First-principles data

Task: estimate the r²SCAN+D3(BJ) result for C8H10Se4 (space group #4).
Answer: volume 12 Å³/atom

Task: estimate the r²SCAN+rVV10 result for RuGe4 (space group #152).
Answer: density of states within about 0.4 eV of the Fermi level 0.394 states/eV per atom

Task: estimate the MACE-MPA-0 (machine-learned potential) result for MnNiAl2 (space group P4/mmm).
Answer: energy of formation -0.5 eV/atom

Q: What does DFT-PBEsol give for AgAlGeSe4 (space group I-4)?
A: The lattice constant a is 5.710 Å, the lattice constant c is 10.47 Å, the density is 5.094 g/cm³ and the mean distance to the nearest neighbour is 2.424 Å.

Task: estimate the SevenNet-l3i5 (machine-learned potential) result for Cr2HfVN4 (space group #160) (remark: without LO-TO splitting).
Answer: top optical phonon 670 cm-1

Q: What does DFT-PBEsol give for MoNi3 (space group #47)?
A: The energy of formation is 0.0 eV/atom.

Task: estimate the DFT-HSE06 result for Ca4Zr3O10 (space group #139) (pressure: 6 GPa).
Answer: calculated band gap 4.8 eV

Q: What does HSE03 give for 9R perovskite BaSiO3 (under biaxial strain of +0.75% in the (0001) plane)?
A: The calculated smallest direct gap is 5.179 eV.

Q: What does B1WC give for AgAuZnSiS4 (space group #82) (under biaxial strain of +2% in the (001) plane)?
A: The calculated smallest direct gap is 1.766 eV.

Task: estimate the rev-vdW-DF2 result for HfPtO4 (space group #65) (relaxed from P2/m).
Answer: energy of formation -2.2 eV/atom

Q: What does DFT-r2SCAN give for Ba2LiAg3Al4 (space group P-4m2)?
A: The density of states within about 0.2 eV of the Fermi level is 0.584 states/eV per atom.

Q: What does MACE-MPA-0 (machine-learned potential) give for MnPdP (space group P4/nmm)?
A: The bulk modulus is 104 GPa.